amorphous Ga-Zn mixed oxide with a molar Ga-to-Zn ratio of 1:1, O atom (bonded to 2 Ga and 1 Zn; 3.82 Å from the defect) at interstitial H (charge -1; as a hydroxyl; nearest metals Ga at 2.4 Å, Zn at 2.4 Å, Ga at 2.7 Å, Ga at 2.8 Å and Ga at 2.8 Å) by HSE06 on r²SCAN geometries (remark: such values missed their lab check; a learned potential made the glass; metals trap two of the electrons, and in HSE06 such forms are almost never as stable as charge +1; includes a lasting rearrangement of the glass) => ¹⁷O C_Q 3.97 MHz
Ir(111) slab with a single Cu-for-Ir substitution at 4.4 Å depth by RPBE on rescaled rev-vdW-DF2 geometries (remark: the same calculation in rev-vdW-DF2 missed its lab check on pure metals) => ΔE_sub (Cu from Cu(s), Ir to Ir(s)) 0.60 eV
crystalline YF3 (Pnma), etch reaction YF3(s) + 2 Hacac(g) → YF(acac)2(g) + 2 HF(g) by HSE06-D3(BJ)//r²SCAN+rVV10 (remark: only r2SCAN+rVV10 has a lab check's verdict) => overall reaction energy per removed atom 3.23 eV
La on the Ga site at the 180° domain boundary on the (10-10) plane in wurtzite GaN, the zigzag inversion boundary IDB*, charge 0, one defect per 99 Å² of wall, wall moving held flat by PBEsol on r²SCAN+rVV10 geometries (remark: not checked against measurements) => energy barrier for the domain wall to step through the defect in the easier direction 3.276 eV, E_a for the wall step through the defect, harder direction 3.570 eV, overall barrier to wall passage through the defect, lower-barrier direction 3.464 eV, overall DW propagation barrier across the defect site (harder direction) 3.570 eV, energy barrier for moving the defect-free domain wall over the same wall area 3.305 eV